First-principles data

| Formula | Space group | Case | Functional | Result | measured |
|---|---|---|---|---|---|
| ThCu2Ge2 | I4/mmm | - | r2SCAN | crystal density 9.55 g/cm³; decomposition energy (negative if stable) -48 meV per atom; cohesive energy of the solid 4.81 eV atom⁻¹; DOS at the Fermi level 0.31 per eV per atom | - |
| HfTeSe | P3m1 | - | optB86b-vdW | crystal density 7.66 g/cm³; decomposition energy (negative if stable) 11 meV per atom; DOS at the Fermi level 0.23 per eV per atom | - |
| yttrium indium selenide (YInSe$_2$) | R$\bar{3}$m | - | r²SCAN+rVV10 | crystal density 5.36 g/cm³; decomposition energy (negative if stable) 33 meV per atom; cohesive energy of the solid 4.60 eV atom⁻¹ | - |
| lanthanum silicide (LaSi$_2$) | P6/mmm | - | PBE | crystal density 4.98 g/cm³; decomposition energy (negative if stable) 26 meV per atom; cohesive energy of the solid 5.09 eV atom⁻¹; DOS at the Fermi level 0.78 per eV per atom | LaSi2 (tetragonal, ThSi2 type, I41/amd): density 5 g/cm³ |
| copper gallium sulfide (Cu$_5$Ga$_3$S$_7$) | Cm | non-spin-polarized | r2SCAN | crystal density 4.67 g/cm³; cohesive energy of the solid 3.81 eV atom⁻¹; DOS at the Fermi level 0.012 per eV per atom | - |
| potassium niobium oxide (K$_8$Nb$_2$O$_9$) | P$\bar{1}$ | - | r2SCAN | crystal density 2.80 g/cm³; decomposition energy (negative if stable) 15 meV per atom; cohesive energy of the solid 4.58 eV atom⁻¹ | - |
| YBiO$_2$Cl$_2$ | Imma | - | r²SCAN+D4 | crystal density 6.25 g/cm³; decomposition energy (negative if stable) 17 meV per atom | - |
| strontium beryllium titanium oxide (Sr$_2$Be$_2$TiO$_6$) | R$\bar{3}$m | - | r2SCAN | crystal density 4.44 g/cm³; decomposition energy (negative if stable) 96 meV per atom; cohesive energy of the solid 6.11 eV atom⁻¹ | - |
| uranium iron germanide (U$_3$Fe$_4$Ge$_4$) | Immm | - | r2SCAN | crystal density 10.49 g/cm³; decomposition energy (negative if stable) 8 meV per atom; cohesive energy of the solid 4.88 eV atom⁻¹; DOS at the Fermi level 0.88 per eV per atom | - |
| Y3Zr4Pd8 | I4/mmm | - | r2SCAN | crystal density 8.43 g/cm³; decomposition energy (negative if stable) 38 meV per atom; cohesive energy of the solid 5.29 eV atom⁻¹; DOS at the Fermi level 0.55 per eV per atom | - |
| Pt$_6$Sb$_2$P | I4/mmm | - | PBE | crystal density 15.06 g/cm³; decomposition energy (negative if stable) 54 meV per atom; cohesive energy of the solid 4.97 eV atom⁻¹; DOS at the Fermi level 0.53 per eV per atom | - |
| Cu2ScInO4 | P2/m | - | r2SCAN | crystal density 5.50 g/cm³; decomposition energy (negative if stable) 37 meV per atom; cohesive energy of the solid 5.14 eV atom⁻¹ | - |
| barium indium oxide (BaIn$_2$O$_4$) | Pnma | - | r²SCAN+rVV10 | crystal density 7.28 g/cm³; decomposition energy (negative if stable) -32 meV per atom; cohesive energy of the solid 4.95 eV atom⁻¹ | - |
| Li$_5$NBr$_2$ | Immm | - | r2SCAN | crystal density 2.52 g/cm³; decomposition energy (negative if stable) -13 meV per atom; cohesive energy of the solid 3.04 eV atom⁻¹ | - |
| Sc2Hf4Si3 | I4/mcm | - | r2SCAN | crystal density 8.61 g/cm³; decomposition energy (negative if stable) 65 meV per atom; cohesive energy of the solid 5.98 eV atom⁻¹; DOS at the Fermi level 0.62 per eV per atom | - |
| tetragonal Mo$_5$Si$_3$ | I4/mcm | - | r²SCAN+rVV10 | crystal density 8.28 g/cm³; decomposition energy (negative if stable) -26 meV per atom; cohesive energy of the solid 5.97 eV atom⁻¹; DOS at the Fermi level 0.49 per eV per atom | density 8.24 g/cm³ (tetragonal) |
| nickel palladium oxide (NiPdO$_4$) | P2/c | - | r²SCAN+rVV10 | crystal density 6.07 g/cm³; cohesive energy of the solid 4.13 eV atom⁻¹ | - |
| thorium rhodium antimonide (ThRhSb$_2$) | P4/nmm | - | PBEsol | crystal density 10.33 g/cm³; DOS at the Fermi level 0.91 per eV per atom | - |
| magnesium copper antimonide (Mg$_4$Cu$_3$Sb$_4$) | P$\bar{4}$3m | - | r2SCAN | crystal density 5.60 g/cm³; cohesive energy of the solid 2.95 eV atom⁻¹; DOS at the Fermi level 0.197 per eV per atom | - |
| barium gold telluride (BaAu$_2$Te$_2$) | P$\bar{3}$m1 | - | r²SCAN+rVV10 | crystal density 8.52 g/cm³; decomposition energy (negative if stable) 101 meV per atom; cohesive energy of the solid 3.75 eV atom⁻¹; DOS at the Fermi level 0.04 per eV per atom | - |
| platinum beryllium boride (Pt$_2$BeB$_2$) | I4/mmm | - | PBE | crystal density 12.82 g/cm³; decomposition energy (negative if stable) 194 meV per atom; cohesive energy of the solid 5.64 eV atom⁻¹; DOS at the Fermi level 0.30 per eV per atom | - |
| Na2Ti3O7 | P21/m | - | r2SCAN | crystal density 3.46 g/cm³; decomposition energy (negative if stable) 8 meV per atom; cohesive energy of the solid 6.03 eV atom⁻¹ | density 3.507 g/cm³ |
| Zr$_2$Ir$_3$Ga intermetallic | P6$_3$/mmc | - | r2SCAN | crystal density 13.82 g/cm³; decomposition energy (negative if stable) 46 meV per atom; cohesive energy of the solid 6.79 eV atom⁻¹; DOS at the Fermi level 0.67 per eV per atom | - |
| strontium tantalum oxide (SrTa$_2$O$_6$) | R32 | - | r2SCAN | crystal density 7.36 g/cm³ | - |